Calculated properties

Q: What does r2SCAN meta-GGA give for BaTiP2 (space group P4/nmm)?
A: The mean surface energy of the equilibrium morphology is 0.58 J/m2, the Wulff area ratio A_{hkl}/A_total for the dominant form is 45 %, the flatness of the minimum-surface-energy crystal shape is 1.86, the elongation of the Wulff shape is 1, the ECS sphericity is 0.86 and the formation energy E_f of 5 nm NPs is -1.126 eV per atom.

Q: What does r2SCAN meta-GGA give for LiUN2 (space group I41/amd)?
A: The maximum atomic magnetic moment μ_max is 0.95 μ_B, the saturation magnetisation μ_0M_s is 0.00 T and the energetic preference for ferromagnetism over the lowest-lying alternative ordering is -34 meV per magnetic atom.